DFT results

ferroelectric orthorhombic hafnia, substitutional silicon impurity at the hafnium site neighboring a native oxygen interstitial, charge -1, spin 1/2, about C1 symmetry, nucleus: Si with 6 O at 1.75 to 2.00 Å, part of the defect, 1.76 Å from the atom with the most spin by PBEsol on HSE06 geometries (remark: this charge is never the stable one; the electron may be partly the host's own) -> integrated spin magnetization in the atom's Voronoi volume 0.000 electrons
3C-silicon carbide, substitutional phosphorus impurity at the silicon site neighboring a missing carbon atom, 3C polytype, charge 0, spin 1/2, about Cs symmetry, nucleus: Si with 3 C at 1.87 to 1.89 Å, with the most spin by HSE06 hybrid DFT -> integrated spin magnetization in the atom's Voronoi volume 0.339 electrons, spin-up minus spin-down s occupation in the atom's PAW sphere 0.040 electrons, PAW-sphere p spin population of the atom 0.129 electrons, N_d↑ − N_d↓ in the atom's PAW sphere 0.002 electrons